Simulation summary

rev-vdW-DF2//r²SCAN+rVV10 gives the reaction O-H* + SiMe3(NMe2) → O-SiMe3* + HNMe2 (first ligand exchange) on hydroxylated rutile SnO2(110), with 4.7 terminal OH and 4.7 bridging OH per nm² (1.29 nm² cell) (remark: r2SCAN+rVV10 missed its lab check on barriers; a barrierless path may exist; a higher saddle may lie on the way; a lower path may exist; sensitive to the slab's thickness; the saddle covers only a later part of the step) an activation barrier from the start of the path of 0.73 eV, an apparent activation energy (TS relative to the separated reactants) of -0.03 eV, a backward barrier from the adsorbed products of 0.83 eV and an effective energy barrier including the desorption step (largest climb from any state to any later state) of 0.73 eV.
r2SCAN meta-GGA predicts that an O atom (neighbours Zn at 1.91 Å (which has 4 O), Zn at 2.00 Å (4 O), Zn at 2.01 Å (4 O), Zn at 2.05 Å (4 O)) in In-Zn-O in the amorphous phase (In:Zn at. ratio 1:5) (no defects, quench #2) (remark: not checked against measurements; a learned potential made the glass) has an initial-state O 1s binding energy relative to the average for oxygen in the defect-free film of -0.26 eV.
optB86b-vdW on r²SCAN geometries gives substitutional ruthenium on the nitrogen site (Ru_N) in N₃Nb₄ (I4/mmm) (most stable of the symmetry-inequivalent sites) (remark: not checked against measurements) a solution energy of Ru relative to bulk Ru and N₂ of 7.34 eV.
ωB97M-V/C-PCM//B3LYP-D4 predicts that the aqueous cleavage of the Si-N bond of Si(NH2)2(OH)-NHSiH3 (a cluster model of silicon nitride) by water (helped by acetic acid) (3 additional explicit water molecules, 1 M etchant, associative pathway, not the lowest path found) (remark: this method missed its lab check; ωB97M-V's Si-N barriers are far below those from measured etch rates) has a Gibbs free energy barrier at 25 °C (largest rise from the reactants or any preceding minimum) of 65.9 kJ/mol.
HSE06 hybrid DFT gives interstitial Ta in AlSb (F-43m) a nearest-neighbor Ta-Al distance (charge state +2) of 2.79 Å, a nearest-neighbor Ta-Al distance (charge state +1) of 2.65 Å and a nearest-neighbor Ta-Al distance (charge state 0) of 2.63 Å.
transition-state theory on optB88-vdW//r²SCAN+rVV10 predicts that the reaction WF6 → WF5* + F* at a full inhibitor layer of (dimethylamino)trimethylsilane (bound by SiMe3(NMe2) + H* → SiC3H9* + C2H7N; 2.8 per nm²), less one molecule per cell, on amorphous SiO₂ with 4.1 OH per 100 Å² of surface (in-plane cell area 1.45 nm², pressure of the gas 10 Pa) (remark: not checked against measurements; an unconfirmed saddle; one patch of a glass that a learned potential made; the product can fall back, so it assumes a further step that takes 1 s; the slab has a lower form; with estimated vibrations) has a log₁₀ of the net reaction rate per surface site (s⁻¹) at 250 °C, side reactions ignored of -7.5, a log₁₀ of the net reaction rate per surface site (s⁻¹) at 400 °C, side reactions ignored of -9.0 and a log₁₀ of the net reaction rate per surface site (s⁻¹) at 550 °C, side reactions ignored of -9.9.
rev-vdW-DF2//r²SCAN+rVV10 gives the reaction SiMe2(C2H4CF3)(NMe2) → SiC6H13NF3* + CH3* (SiMe2(C2H4CF3)(NMe2) = (dimethylamino)dimethyl(3,3,3-trifluoropropyl)silane) on clean W(110) surface (1.13 nm² supercell) (remark: r2SCAN+rVV10 missed its lab check on barriers) a reaction barrier from the adsorbed state of 0.83 eV and an apparent barrier (transition state vs. separated reactants) of -0.38 eV.
ωB97M-V//ωB97X-D3(BJ) predicts that the gas-phase dissociative ionization e⁻ + GeCl2(SMe2) → GeCl(SMe2)⁺ + Cl + 2 e⁻ (remark: not checked against measurements) has a 0 K thermochemical limit for the reaction of 10.30 eV.
HISS gives Cl at an interstitial site in amorphous In-Ga oxide (In:Ga = 1:1 at. ratio) (site where it sits as a chloride ion in charge state -1, Cl bonded to Ga at 2.24 Å and In at 2.49 Å, EF at the CBM, relative to ½Cl₂) (remark: a learned potential made the glass; not checked against measurements; one site in one model) a formation energy at charge -1 of -0.90 eV.
ωB97M-V/SMD//B3LYP-D4 predicts that OH⁻-mediated Si–N bond breaking in the Si(NHSiH₃)(OH)₂-NHSiH₃ cluster model of silicon nitride in water (3 additional explicit water molecules, 1 M etchant, associative pathway, not the lowest path found) (remark: this method missed its lab check; ωB97M-V's Si-N barriers are far below those from measured etch rates) has a Gibbs free energy barrier at 25 °C (largest rise from the reactants or any preceding minimum) of 69.1 kJ/mol.
DFT-LDA predicts that Ca-substituted perovskite SrTiO₃ (4 Ca on Sr sites per 8 formula units) (single SQS, (001) film under -1% biaxial strain, space group Pm, pseudocubic axes a ≤ b) (remark: not checked against measurements; the perovskite cell's tilts and polarity may come from its cation order; for one orientation of the dopants; the cell is polar, so this may be a frozen ferroelectric's response; omits the quantum motion that keeps real SrTiO3 non-polar; includes local shifts around the defects) has a formal-charge ionic polarization of 15.0 μC cm⁻².
r²SCAN-D4//ωB97X-D3(BJ) gives the gas-phase ion-pair formation e⁻ + GaEt2Cl → GaEtCl⁻ + C2H5⁺ + e⁻ (remark: not checked against measurements) a 0 K thermochemical limit for the reaction of 9.22 eV.